Calculated properties

Within r2SCAN, cristobalite-type BPO4 in I-4 (remark: doubtful) is found to have a m_h* (harmonic average over directions) of 3.649 m₀. Within mBJ, ZrOS in P2₁3, No. 198 is found to have a m_h* (harmonic average over directions) of 0.737 m₀. Within LAK, MgO in Fm-3m, No. 225 (-3.6% biaxial strain in the (111) plane, other dimensions held) is found to have a m_h* (harmonic average over directions) of 0.919 m₀, an E_strained − E_unstrained of 36.97 meV atom⁻¹ and an average in-plane stress (tensile positive) of -19.37 GPa. CaF₂ in Fm-3m, No. 225 (at 5 GPa) was studied in LDA, where its m_h* (harmonic average over directions) equals 1.800 m₀. Within PBEsol, K₂PdBr₄ in P4/mmm, No. 123 (+3% uniaxial strain along [001]) (remark: doubtful) is found to have a m_h* (harmonic average over directions) of 3.503 m₀. cubic perovskite CsCaF3 in Pm-3m was studied in r2SCAN (remark: doubtful), where its m_h* (harmonic average over directions) equals 3.597 m₀. KZnAs in P-6m2, No. 187 was studied in AM05, where its m_h* (harmonic average over directions) equals 0.151 m₀. Within mBJ, Al₃P₂N in Cmc2₁, No. 36 (remark: doubtful) is found to have a m_h* (harmonic average over directions) of 0.679 m₀.